C₃Si₃N₈ (space group No. 166) by PET-MAD-S 1.6+D3(BJ) (machine-learned potential) => second-order elastic constant C11 603.3 GPa, second-order elastic constant C12 175.0 GPa, second-order elastic constant C13 90.35 GPa, second-order elastic constant C33 948.7 GPa, second-order elastic constant C44 -702.8 GPa